DFT results

crystal; symmetry; case; method; remark; result
pristine α-Al2O3(1-102); -; C atom (bonded to 2 O and C, and to O of the surface) of intact adsorbed acetic acid, θ = 0.82 nm⁻²; r2SCAN+rVV10; at best metastable, as a reacted form is lower; "shortest bond length C-O 1.29 Å; longest bond length C-O 1.55 Å; bond length C-C 1.50 Å; bond length C-O (to the surface) 1.51 Å; height above the adsorbate-free surface's top heavy atom 1.4 Å"
otherwise clean Ge(001)-2×1; -; "reaction CH3* → CH2* + H* (decomposition of an adsorbed fragment; the group's H moves to a surface Ge atom that is bonded to its site, and its C atom bonds to a surface Ge atom that is bonded to its site) at neighbouring atoms of two dimers in one row (Ge-CH3 and Ge-H), 2.56 nm² cell"; transition-state theory on HSE06-D3(BJ)//r2SCAN+rVV10; r2SCAN+rVV10 missed its lab check on barriers; "log10 of the rate constant of crossing the barrier in s⁻¹ (300 °C) -3.9; log10 of the rate constant of crossing the barrier in s⁻¹ (400 °C) -1.5; log10 of the rate constant of crossing the barrier in s⁻¹ (500 °C) 0.3"
amorphous GeO2; -; one HF molecule, at one cell's bottleneck, centred 1.33 Å from the nearest atom of the undisturbed glass, closest contact H to O 1.31 Å, at the transition state; r2SCAN+rVV10; "a learned potential made the glass; the gas reacts beyond the saddle; one of the path's saddles is unconfirmed, so the barrier may be too low"; "Bader charge of the molecule -0.04 e; bond length in the molecule 1.041 Å; largest displacement of an atom of the glass 1.20 Å; strain energy of the glass 1.10 eV"
rutile titania; P4_2/mnm; Co-on-Ti substitution (Co_Ti), charge 0, spin 1/2, about C1 symmetry, nucleus: Ti with 6 O at 1.88 to 2.01 Å, 3.5 Å from the atom with the most spin; r2SCAN on HSE06 geometries; "hardly checked against measurements for such a metal; a lower, rearranged state exists; in a test radical the isotropic part was over 25% off the all-electron value"; "isotropic ⁴⁷Ti hyperfine coupling a 1.16 MHz; axial ⁴⁷Ti hyperfine coupling b (A∥ = a + 2b) 0.02 MHz"
aqueous cleavage of the Zn-O bond of Zn(OH)(H2O)2-OIn(OH)2(H2O) (a cluster model of an oxide of In, Ga, Zn or Sn, such as IGZO or ITO) by H2O2 (keeping its O-O bond); -; microsolvated by 3 extra waters, 1 mol/L etchant, metal binds the entering ligand first; LC-ωPBE-D3(BJ)/SMD//B3LYP-D4; "this method missed its lab check; includes the metal's uptake of water; the metal may hold too few waters; forms with a further bridge, which can be much lower, were left out"; Gibbs energy of the product complex relative to the separated reactants (25 °C) 8.1 kJ/mol
bare β-Si3N4(10-10); -; "surface Si atom (bonded to 3 N, and to O of the adsorbate; 0.5 Å above the adsorbate-free surface's top heavy atom) beside intact adsorbed acetic acid, coverage 0.76 per nm²"; PBEsol ΔSCF on r2SCAN+rVV10 geometries; "its lab check passed, but had no case like this; at best metastable, as a reacted form is lower; a bond of the surface opens"; "core-level Si 2p3/2 binding energy (from the vacuum level of the adsorbate-free surface, calibrated to one measured line) 107.47 eV; core-level Si 2p3/2 binding-energy shift (relative to the substrate's own line) 0.20 eV"
ZrSi2; Cmcm; Sn on Si's site, the lowest of the inequivalent sites; optB86b-vdW on r2SCAN geometries; not checked against measurements; solution energy (against bulk Sn and bulk Si) 0.67 eV
otherwise hydrogen-terminated Si(110) surface; -; band of the Si-H stretch of SiH bonded to three Si (2 modes per cell) beside the reacting site before the step SiH2Cl2(g) → SiH2Cl* + Cl* (at two bonded surface atoms (bare Si and bare Ge)), 1.3 nm² surface cell; PBEsol; -; harmonic wavenumber (intensity-weighted mean) 2081 cm-1
amorphous phase of In-Ga-Zn-O with 3:2:1 cation stoichiometry; -; "O atom (bonded to 2 In, 1 Ga and 1 Zn; 3.75 Å from the defect) at interstitial H (charge -1; as a hydroxyl; nearest metals In at 2.5 Å, In at 2.6 Å, Ga at 2.6 Å, In at 2.6 Å and In at 2.8 Å)"; r2SCAN; "such values missed their lab check; a learned potential made the glass; it may ionize in a larger cell; metals trap two of the electrons, and in HSE06 such forms are almost never as stable as charge +1; the sign means little, as η is near 1"; "quadrupole coupling C_Q of ¹⁷O -2.03 MHz; field-gradient asymmetry η 0.93"
β-ZrF4 (-111) surface; -; reaction Zr* + 4 F* + 4 SiBr4(g) → Zr vacancy + ZrBr4(g) + 4 SiFBr3(g) at a top Zr atom (originally bonded to 6 F), 1.80 nm² supercell; ωB97M-V//r2SCAN+rVV10; r2SCAN+rVV10 missed its lab check on which materials etch; overall reaction energy per atom removed 1.45 eV
an O vacancy with added N near the interface of amorphous SiO2 on amorphous InGaZnO4; -; 1.3 Å into the amorphous InGaZnO4 from interface 1; r2SCAN; "one site in one model; shallow levels aren't counted; the passivant doesn't stay bonded at the defect; includes a wider rearrangement of the stack; a more oxidized form may be more stable"; stable charge with the Fermi level at the VBM of amorphous InGaZnO4 5 e
β-ZrF4(100) with one ZrF4 adunit; -; reaction Zr(NMe2)4* → Zr(NMe2)4(g) at the added Zr atom (originally bonded to 6 F), 1.54 nm² supercell; rev-vdW-DF2//r2SCAN+rVV10; "not checked against measurements; a state may be metastable"; desorption energy of the etch product 2.28 eV
decomposition of chemisorbed or physisorbed COH to surface-bound CO and H on Si/Ti-terminated Ti5Si3(0001); -; -; harmonic transition-state theory on RPBE//rev-vdW-DF2; the program warned about an electronic state; "log10 of the forward rate constant in s⁻¹ (200 °C) 12.0; log10 of the forward rate constant in s⁻¹ (300 °C) 12.2; log10 of the forward rate constant in s⁻¹ (400 °C) 12.4; log10 of the backward rate constant in s⁻¹ (300 °C, per site at unit coverages) -5.1"
amorphous In-Zn oxide (In:Zn = 1:2); -; "Zn atom (bonded to 5 O; to 4 O without the defect; 2.68 Å from the defect) at an O vacancy holding two H (charge +2; as one H on metal and a hydroxyl; the missing O was bonded to 2 In and 2 Zn; nearest metals Zn at 1.9 Å, In at 2.4 Å, Zn at 2.7 Å, In at 2.7 Å and Zn at 3.1 Å)"; LAK on r2SCAN geometries; "such values missed their lab check; a learned potential made the glass; the sign means little, as η is near 1"; quadrupole coupling C_Q of ⁶⁷Zn -23.1 MHz
hafnium orthosilicate; I4_1/amd; Sc-on-Hf substitution (Sc_Hf), total spin moment of 1 μB in the 0 charge state and 0 μB in the -1 charge state; HISS; "the same atoms are lower as another defect; this method missed its lab check"; "transition level above valence band (0/-1) 0.90 eV; transition level below conduction band (0/-1) 7.31 eV"
MoO2I2(ads) → MoOI2(ads) + O(ads) on Mo(321) at a CO precoverage of 7.2 nm⁻²; -; supercell area of 1.11 nm²; rev-vdW-DF2; "this method missed its lab check on clean surfaces' barriers; the saddle has no imaginary mode on a rigid slab; the surface itself rearranges; the layer rearranges into a higher form than its reference, and a lower one may exist"; "energy of the transition state relative to the gas-phase reactant -4.42 eV; energy of the transition state less that on the clean surface, both relative to the gas 2.45 eV"